[GGA-PBEsol] TiMo2Al (space group F-43m), (110) surface, 8.8 Å film: electronic density of states near the Fermi level (within about 0.2 eV) = 0.747 states/eV per atom